Simulation summary

Within r2SCAN, BaIrF<sub>6</sub> (space group R-3) is found to have a hole mass (in the ab plane) of 26 m_e and a hole mass (along c) of 18 m_e.
EuPaO<sub>4</sub> (space group R-3m) was studied in r2SCAN, where its hole mass (in the ab plane) equals 5.7 m_e.
Zn<sub>2</sub>PI (space group I-42d) was studied in r2SCAN+rVV10, where its hole mass (in the ab plane) equals 0.56 m_e and its hole mass (along c) equals 0.73 m_e.
Within r2SCAN+rVV10, RbUTeSe (space group R3m) is found to have a hole mass (in the ab plane) of 1.2 m_e.
Within r2SCAN, Na<sub>2</sub>NiVS<sub>4</sub> (space group P-1) is found to have a hole mass (at 3° from a) of 1.4 m_e and a hole mass (at 4° from the normal to the ac plane) of 1.9 m_e.
Within r2SCAN+U+rVV10, CsKFeBr<sub>4</sub> (space group P-1) is found to have a hole mass (along b) of 17 m_e and a hole mass (at 7° from a) of 36 m_e.
MnO<sub>2</sub> (space group R-3m) was studied in r2SCAN+U+rVV10, where its hole mass (in the ab plane) equals 3.1 m_e and its hole mass (along c) equals 17 m_e.
Within r2SCAN, AgZn<sub>2</sub>GaO<sub>4</sub> (space group I-42m) is found to have a hole mass (in the ab plane) of 2.8 m_e and a hole mass (along c) of 10 m_e.